Simulation summary

(0001)-oriented β-Si3N4 with surface concentrations of 6.0 × 10¹⁴ NH2/cm² and 6.0 × 10¹⁴ NH/cm², surface N atom (bonded to H and Si, and to Hf of the adsorbate; accepting an H bond from N; 0.1 Å above the adsorbate-free surface's top heavy atom) beside the adsorbed product of the step N-Hf(NH2)(NEtMe)2* + NH3 → N-Hf(NH2)2(NEtMe)* + HNEtMe (earlier: Hf(NEtMe)4 binds at N-H and loses NEtMe as HNEtMe, then NH3 replaces the grafted group's NEtMe with NH2, releasing HNEtMe), surface coverage 0.67 nm⁻² / r2SCAN on r2SCAN+rVV10 geometries (remark: the product may have lower forms) / Q_Bader of N (ground state) -1.80 e / net Bader charge of the core-ionized nitrogen atom, core-hole charge included -1.48 e
indium gallium zinc oxide (space group P2/m, No. 10), Sn–N defect pair (Sn_In–N_O), Ga and Zn ordered in rows, charge 0, on the O site with 1 Ga at 1.94 Å and 3 In at 2.21 to 2.23 Å and the In site with 6 O at 2.17 to 2.23 Å, atom: N with 1 Ga at 1.92 Å, 1 Sn at 2.09 Å and 2 In at 2.17 to 2.18 Å, part of the defect / DFT (r2SCAN) / QTAIM atomic charge of N in the ground state -1.56 e